According to r2SCAN+rVV10, the reaction Ga* + 3 F* + 3 C2H6(g) → Ga vacancy + Ga(C2H5)3(g) + 3 HF(g) at a top Ga atom (originally bonded to 6 F) on GaF₃ (011̄2) facet at its site of sixfold coordination (A = 2.01 nm² per surface cell) (remark: this method missed its lab check on which materials etch) has an overall reaction energy per atom removed of 7.87 eV.

According to ωB97M-V//r2SCAN+rVV10, the reaction Zr* + 4 F* + 3 NH3(g) → Zr vacancy + ZrF(NH2)3(g) + 3 HF(g) at a top Zr atom (originally bonded to 6 F; already out on the surface, 6.4 Å from its lattice site) on fluorinated m-ZrO₂(1̄11) with 18.0 F/nm² (with surface reconstruction, 1.33 nm² surface cell) (remark: r2SCAN+rVV10 missed its lab check on which materials etch; the surface has many rebuilt forms, and lower ones may exist; the surface is metastable, as it has a lower form) has an overall reaction energy per atom removed of 6.28 eV.